Simulation summary

Mg2Cu2Zn (C2/c)
functional: DFT-r2SCAN
N(EF): 0.29 per eV per atom

Fe3Al13 (R3c)
functional: DFT-r2SCAN
N(EF): 0.42 per eV per atom